## Ga4TeSeS2 [Cm]
SCAN+rVV10 results
remark: doubtful
electron effective mass m*: 0.19 m₀

## Pb3Bi2S6 [R-3m]
SCAN+rVV10 results
electron effective mass m*: 0.27 m₀

## HgBe3S2Se2 [Cmm2]
HISS results
electron effective mass m*: 0.22 m₀

## FrRuF6 [R-3]
HISS results
remark: doubtful
electron effective mass m*: 6.54 m₀

## Li2ZnSiTe4 [I-42m]
DFT-r2SCAN results
electron effective mass m*: 0.26 m₀

## RbBaBi [P4/nmm]
DFT-r2SCAN results
electron effective mass m*: 0.24 m₀

## CdInPTe [R3m]
DFT-HSE06 results
electron effective mass m*: 0.06 m₀

## InAl4P2Sb3 [Cm]
r2SCAN-L results
remark: doubtful
electron effective mass m*: 0.36 m₀

## Rb2GeF4Br2 [I4/mmm]
PBEsol+D3(BJ) results
electron effective mass m*: 0.60 m₀

## K3Na3SbAs2H3 [R3]
DFT-PBEsol results
electron effective mass m*: 0.20 m₀

## CdHg2In3Sb3O3 [Cm]
DFT-HSE06 results
electron effective mass m*: 0.11 m₀

## ZnTa2O6 [Imm2]
DFT-HSE06 results
remark: doubtful
electron effective mass m*: 0.79 m₀

## AuAlS2 [Ibam]
DFT (LDA) results
electron effective mass m*: 0.33 m₀

## Sc2InBN4 [R3m]
DFT-r2SCAN results
electron effective mass m*: 0.40 m₀

## AlPS4 [I-4]
DFT-r2SCAN results
electron effective mass m*: 0.84 m₀

## In2S2Se [I41md]
AK13 results
electron effective mass m*: 0.63 m₀